r2SCAN with semicore states run on a-In–Ga–Zn–O with cation ratio In:Ga:Zn = 4:2:3, O atom (bonded to 2 In and 1 Zn at 1.99 to 2.04 Å), defect-free, melt-quenched sample 2 (remark: such values missed their lab check; a learned potential made the glass) finished: electric quadrupole coupling constant C_Q of the O-17 nucleus = 5.96 MHz
ωB97X-D3(BJ) run on gaseous RuF(CO)3⁺, singlet, cation of: tricarbonylfluororuthenium finished: ∠(C–Ru–F)_max = 162 degrees
PBE0-D3(BJ) run on gas-phase reaction Te(NEt2)2 + H2O → Te(NEt2)(OH) + HNEt2 (remark: not checked against measurements) finished: reaction enthalpy change, ΔH_rxn (298 K) = 1.1 kJ/mol, reaction entropy ΔSr (298 K, 1 bar) = 39 J/(mol K)
rev-vdW-DF2 with HSE06 band edges run on hexagonal MoSi2, Se dopant on a Si site (Se_{Si}), chemical potentials referenced to the elemental phases (remark: an unsure finite-size correction; not checked against measurements) finished: formation energy with the Fermi level at midgap = 2.93 eV, most stable charge state with the Fermi level at midgap = 0.00 e